First-principles data

* SnZrBa2O6 (Fm-3m), Cl_O defect, substituted fraction x = 1/24: RPBE (remark: doubtful: it includes the strain energy of another functional's geometry) substitution energy E_sub 4.35 eV
* molybdenum monocarbide (MoC) (F-43m), (110) facet, 8.2 Å slab: GGA-PBE computed bandgap energy 0.00 eV; vs measured: bulk MoC (phase not stated): band gap = 0 eV (a metal, no gap)
* Zn2MgO3 (Cmc2_1): r²SCAN cell volume per atom 11.8 Å^3/atom
* SnSi3 (P-6m2), neutral Si vacancy (next to 1 Si and 3 Sn), 32-atom cell, Si-rich: r²SCAN defect formation enthalpy ΔHf 1.39 eV